Q: What does DFT-HSE06 give for Al1 As6 Ga1 In4 (#21)?
A: The calculated maximum gap around the Fermi energy is 0.831 eV and the calculated E_gap (HOMO-LUMO) is 0.831 eV.

Q: What does PBEsol+DMFT give for Ni4 Rh5(001) (#139) (slab thickness = 5.5 Å)?
A: The largest long-lived d-shell local moment in the paramagnetic state is 0.367 μ_B, the largest instantaneous d-shell magnetic moment is 1.308 μ_B and the mass enhancement m*/m is 1.744.

Q: What does DFT-r2SCAN give for Al1 Nb2 V3(101̄0) (#194) (slab thickness = 12.7 Å)?
A: The E_vac − E_F is 4.0 eV.

Task: estimate the DFT-r2SCAN result for Mg2Rh (I4/mmm).
Answer: a-axis lattice constant 3.176 Å and unit-cell parameter c 10.01 Å

Q: What does DFT-r2SCAN give for the point defect Ag_Au in Au1 Hf1 In1 (#187) (1-in-12 replacement)?
A: The energy of substitution is 0.7 eV.

Q: What does DFT-PBEsol give for the point defect V_Y× (6-fold site) in Al3 Ni2 Y1 (#191) (supercell size: 36 atoms)?
A: The average DOS within approximately ±0.4 eV of the Fermi level is 0.460 states/eV per atom.

Task: estimate the SOGGA result for the point defect S_As (next to 1 Al and 3 Ga) in Al2 As1 Ga2 N3 (#1) (1-in-4 replacement).
Answer: average DOS within approximately ±0.4 eV of the Fermi level 0.098 states/eV per atom

Task: estimate the MACE-MPA-0 (machine-learned potential) result for Mn4 Pb1 Sc4 Si3 (#107).
Answer: transverse elastic wave velocity in the polycrystal 2.929 km s⁻¹ and Debye temperature from elastic wave velocities 373.6 K

Q: What does DFT (LDA) give for Au1 Nb1 V1 (#65) (remark: doubtful: it includes the strain energy of another functional's geometry)?
A: The Nb₂Au–V₂Au mixing energy (Fmmm endmembers as reference) is 22.07 meV atom⁻¹.

Q: What does optB88-vdW give for Hf1 In1 Sc1 Zn1(110) (#99) (slab thickness = 4.5 Å)?
A: The average DOS within approximately ±0.2 eV of the Fermi level is 1.516 states/eV per atom.

Task: estimate the SOGGA result for As4 O2 S3 Se1 (#8) (remark: doubtful).
Answer: directionally averaged hole effective mass (harmonic mean) 0.984 m0

Task: estimate the DFT-PBEsol result for the point defect Nᵢ× in Sb1 Sc1 Te1 (#139) (30-atom supercell, elemental reference states) (remark: doubtful).
Answer: formation enthalpy 1.4 eV

Q: What does DFT-HSE06 give for Cd4 Hg3 S6 Se1 (#8) (remark: doubtful: it includes the strain energy of another functional's geometry)?
A: The ΔH_f is -0.5 eV/atom.

Q: What does WC give for Ga1 Mg1 Ni1 (#189) (remark: doubtful: it includes the strain energy of another functional's geometry)?
A: The ΔH_f is -0.3 eV/atom.

Q: What does HSEsol give for Si substituting for Sn (7-fold site) in Ru3Sn7 (Im-3m) (1 in 28)?
A: The calculated E_gap (HOMO-LUMO) is 0.000 eV.

Q: What does DFT-PBEsol give for Fe2 Mn5 Ni3(110) (#123) (slab thickness = 6.0 Å) (remark: doubtful)?
A: The average DOS within approximately ±0.2 eV of the Fermi level is 0.909 states/eV per atom, the near-E_F spin polarization is 19.34 % and the maximum site-projected spin moment is 3.615 μ_B.